Simulation summary

We ran r²SCAN+rVV10 on the HfSSe/HfS2 heterobilayer, HfSSe top layer (Se-Hf-S from below) offset by 5/6 of the cell's long diagonal from AbC CbA stacking (bottom-up stacking notation with anions in capitals, lattice-matched by strain, the AbC AcB registry lies at 1/3) (remark: not checked against measurements) and found that its stacking energy with respect to AbC AcB is 39.69 meV per unit cell, its vertical distance between the nearest atomic planes of adjacent layers is 3.442 angstrom and its change in electrostatic potential from the bottom vacuum to the top vacuum is 37.4 mV.